Computed values

zirconium disulphide (P6_3mc), Sb substituting for Zr (Sb(Zr)), 1 in 8 by PBEsol (remark: doubtful: the moment doesn't fit the electron count, so bands are partly filled on this k-mesh) -> total spin moment per cell 0.554 μB, maximum site-projected spin moment 0.081 μB
Rb2As2SSe3 (P1), Ge substituting for As (Ge(As)) (site 1 of 2), 1 in 8 by r²SCAN -> total spin moment per cell 1 μB, maximum site-projected spin moment 0.180 μB
BaAg2TiF8 (P2/m), Ga substituting for Ti, 1 in 4 by PBEsol -> total spin moment per cell 1 μB, maximum site-projected spin moment 0.109 μB
Y4FeZn3 (P4/mmm), neutral Zn-on-Y antisite (8-fold site), 32-atom cell by LDA (remark: doubtful) -> total spin moment per cell 5.309 μB